Within r2SCAN, rhombohedral Ca3 Cd1 Ni8 (space group R-3m) is found to have an E_f of -0.10 eV per atom.